HSE06 hybrid DFT predicts that N replacing O, plus added H, near the interface of an amorphous Al₂O₃ layer on amorphous InGaZnO₄ (2.5 Å deep in a-InGaZnO₄, measured from interface 1) (remark: one site in one model; the passivant doesn't stay bonded at the defect; its depth differs with its charge; this method missed its lab check) has an a_iso (14N, atom with the most spin, q = +3) of 38.4 MHz.

HSE06 hybrid DFT gives an O vacancy with 2 N in place of 2 O beside it near the interface of amorphous HfO2 on amorphous InGa3Zn2O8 (0.2 Å into the amorphous HfO2 from interface 1) (remark: one site in one model; this method missed its lab check) an a_iso (14N, atom with the most spin, q = +1) of 17.4 MHz.

HSE06 hybrid DFT predicts that an O vacancy–N complex near the amorphous Al₂O₃/bixbyite In₂O₃(001) interface (0.1 Å deep in a-Al₂O₃, measured from interface 1) (remark: one site in one model; this method missed its lab check) has an a_iso (14N, atom with the most spin, q = +2) of 24.5 MHz.

HSE06 hybrid DFT gives O vacancy with added N near the amorphous SiO₂/amorphous InGaZnO₄ interface (0.3 Å deep in a-SiO₂, measured from interface 1) (remark: one site in one model; the passivant doesn't stay bonded at the defect; its depth differs with its charge; this method missed its lab check) an a_iso (14N, atom with the most spin, q = +4) of 16.2 MHz.

HSE06 hybrid DFT gives an O vacancy with 2 N in place of 2 O beside it near the interface of amorphous HfO2 on amorphous In2O3 (2.4 Å into the amorphous In2O3 from interface 1) (remark: one site in one model; this method missed its lab check) an a_iso (14N, atom with the most spin, q = +4) of 15.8 MHz.

HSE06 hybrid DFT gives O vacancy with added N near the amorphous HfO₂/amorphous InGaZn₄O₇ interface (6.7 Å deep in a-InGaZn₄O₇, measured from interface 1) (remark: one site in one model; this method missed its lab check) an a_iso (14N, atom with the most spin, q = +2) of 32.5 MHz.

HSE06 hybrid DFT predicts that a Ga vacancy near the interface of Al2O3 on GaN(0001) (6.1 Å into the GaN from interface 1 (Ga-face (0001) GaN against Al₂O₃), site bonded to 4 N) (remark: one site in one model; the defect moves or rebonds away from this site; this method missed its lab check) has an a_iso (14N, atom with the most spin, q = +4) of 62.8 MHz.

HSE06 hybrid DFT predicts that O vacancy with added N near the amorphous Al₂O₃/amorphous InGa₃Zn₂O₈ interface (1.2 Å deep in a-Al₂O₃, measured from interface 1) (remark: one site in one model; this method missed its lab check) has an a_iso (14N, atom with the most spin, q = +3) of 31.0 MHz.